Tl₃PO₄ (space group No. 44)
functional: r²SCAN+rVV10
total magnetic moment per atom: 0.0 μB per atom

Mo2B2TeSe5 (space group P3m1)
functional: r²SCAN+D4
total magnetic moment per atom: 0.0 μB per atom

CsBaF₃ (space group No. 63)
functional: r²SCAN
total magnetic moment per atom: 0.0 μB per atom

umangite (Cu₃Se₂)
functional: r²SCAN
remark: the magnetic order is undecided
total magnetic moment per atom: 0.1 μB per atom

LaCoSi₂ (space group No. 63)
functional: r²SCAN
total magnetic moment per atom: 0.0 μB per atom

Mg4CdIn (space group P4/mmm)
functional: r²SCAN
total magnetic moment per atom: 0.0 μB per atom

ScTc2Al (space group Fm-3m)
functional: r²SCAN
total magnetic moment per atom: 0.0 μB per atom

ZrCu₂Hg (space group No. 225)
functional: r²SCAN
total magnetic moment per atom: 0.0 μB per atom

CaNiZnGe₂ (space group No. 119)
functional: r²SCAN
total magnetic moment per atom: 0.0 μB per atom

AgBi3O4I2 (space group Amm2)
functional: HSE06
total magnetic moment per atom: 0.0 μB per atom

ordered Mg₀.₁₂₅Cd₀.₈₇₅O (space group No. 156)
functional: r²SCAN
total magnetic moment per atom: 0.0 μB per atom

Ce₂SbON (space group No. 67)
functional: r²SCAN
total magnetic moment per atom: 0.0 μB per atom

YCo2BeSi (space group P4/mmm)
functional: r²SCAN
total magnetic moment per atom: 0.0 μB per atom

Hg₂Ge₂O₅ (space group No. 5)
functional: r²SCAN
total magnetic moment per atom: 0.0 μB per atom

Li₂IrC (space group No. 191)
functional: r²SCAN+rVV10
total magnetic moment per atom: 0.0 μB per atom

BaPtBr4 (space group I4/mcm)
functional: rev-vdW-DF2
total magnetic moment per atom: 0.0 μB per atom